With HSE06, we obtain for the H-decorated V_Ga near the Al2SiO5/GaN(0001) interface (in the GaN, 3.5 Å away from interface 1 with Al2SiO5, gallium face (0001)) (remark: one site in one model; not checked against measurements) an E_bind(H) w.r.t. H_i 5.1 Å into GaN, positive if bound, EF at CBM(GaN) of 3.69 eV.